compound & theory & remark & rate per path of exchange with a surface atom (25 °C) [s⁻¹] & rate per path of exchange with a surface atom (100 °C) [s⁻¹] & rate per path of exchange with a surface atom (250 °C) [s⁻¹] & rate per path of exchange with a surface atom (400 °C) [s⁻¹] \\
\hline
individual Au adatom on Cu(110) at +3% (tensile) in-plane biaxial strain & transition-state theory on RPBE with r2SCAN+rVV10's prefactor & not checked against measurements; the prefactor is assumed, and may be tenfold off & 770000 & 1.4e+07 & 3.8e+08 & 2.3e+09 \\
individual Cu adatom on Al(111) at +3% (tensile) in-plane biaxial strain & transition-state theory on r2SCAN+rVV10 & not checked against measurements; the prefactor is assumed, and may be tenfold off & 3.5e+08 & 2.1e+09 & 1.7e+10 & 5.2e+10 \\